formula  case  method  remark  result
amorphous In2O3  O atom (bonded to 4 In; 3.24 Å from the defect) at an O vacancy (charge 0; the missing O was bonded to 4 In; nearest metals In at 1.9 Å, In at 2.1 Å, In at 2.3 Å, In at 2.8 Å and In at 3.9 Å)  LAK on r²SCAN geometries  such values missed their lab check; a learned potential made the glass; the structure isn't a minimum in HSE06; it may ionize in a larger cell  ¹⁷O quadrupolar coupling constant C_Q 2.97 MHz
amorphous oxide of In and Ga in the atomic ratio 2:1  O atom (bonded to 2 In and 2 Ga; 3.37 Å from the defect) at an O vacancy (charge 0; the missing O was bonded to 2 In and 1 Ga; nearest metals Ga at 1.5 Å, In at 1.9 Å, In at 2.4 Å, In at 3.2 Å and Ga at 3.3 Å)  r2SCAN meta-GGA  such values missed their lab check; a learned potential made the glass  ¹⁷O quadrupolar coupling constant C_Q 2.30 MHz; EFG asymmetry parameter η 0.81
amorphous oxide of In and Zn in the atomic ratio 1:5  O atom (bonded to 1 In and 4 Zn; 3.63 Å from the defect) at an O vacancy holding one H (charge +1; as H on metal; the missing O was bonded to 2 In and 2 Zn; nearest metals Zn at 1.9 Å, In at 2.2 Å, In at 2.4 Å, Zn at 2.7 Å and Zn at 3.6 Å)  r2SCAN meta-GGA  such values missed their lab check; a learned potential made the glass; the sign means little, as η is near 1  ¹⁷O quadrupolar coupling constant C_Q 2.79 MHz; EFG asymmetry parameter η 0.97
amorphous oxide of Ga and Zn in the atomic ratio 2:1  O atom (bonded to 3 Ga at 1.89 to 1.91 Å), pristine, quenched model 4  r²SCAN with semicore states  such values missed their lab check; a learned potential made the glass  ¹⁷O quadrupolar coupling constant C_Q 4.89 MHz